Computed values

ZrTiSe3Te (Pm), neutral tellurium on the titanium site (next to 6 Se), 24-atom cell, chemical potentials of the pure elements; rev-vdW-DF2 (remark: doubtful: it includes the strain energy of another functional's geometry); E_f 3.99 eV
Sc4Al3N7 (Cm), neutral missing aluminum atom (site 1 of 3), 42-atom cell, chemical potentials of the pure elements; r²SCAN+D3(BJ)-ATM; E_f 8.35 eV
CaPdO3 (Cmcm), neutral missing calcium atom, 30-atom cell, chemical potentials of the pure elements; BEEF-vdW (remark: doubtful: it includes the strain energy of another functional's geometry); E_f 7.71 eV
Mg2GdNi9 (R-3m), neutral missing nickel atom (site 3 of 3), 36-atom cell, chemical potentials of the pure elements; r2SCAN (remark: doubtful: it includes the strain energy of another functional's geometry); E_f 1.54 eV
SnGe2Te3 (P3m1), neutral oxygen in an interstitial position, 24-atom cell, chemical potentials of the pure elements; PBEsol (remark: doubtful: it includes the strain energy of another functional's geometry); E_f -0.69 eV
CaAu4Al8Si (P4mm), neutral Au vacancy (site 3 of 4), 28-atom cell, from the pure elements; HSE06 (remark: doubtful: it includes the strain energy of another functional's geometry); E_f 2.94 eV
Ti2Ni-type Hf2Rh, neutral hafnium on the rhodium site, Rh-rich environment, 24 atoms per supercell; PBEsol; E_f 2.73 eV
CsPdTe (C2/m), neutral missing palladium atom, 36-atom cell, chemical potentials of the pure elements; PBEsol; E_f 0.57 eV
La2CuSi (R3m), neutral missing silicon atom, 32-atom cell, chemical potentials of the pure elements; HSE06 (remark: doubtful: it includes the strain energy of another functional's geometry); E_f 2.55 eV
Fe6Al2B (P-62m), neutral Al-on-Fe antisite (14-fold site), 27-atom cell, from the pure elements; r²SCAN+rVV10 (remark: doubtful: it includes the strain energy of another functional's geometry); E_f 0.29 eV
La2AgGa2 (C2/m), neutral La vacancy (11-fold site), 30-atom cell, from the pure elements; r2SCAN; E_f 3.14 eV
PtPdCu6 (P4/mmm), neutral palladium on the copper site (next to 8 Cu, 2 Pd and 2 Pt), 32-atom cell, chemical potentials of the pure elements; HSE06 (remark: doubtful: it includes the strain energy of another functional's geometry); E_f 0.20 eV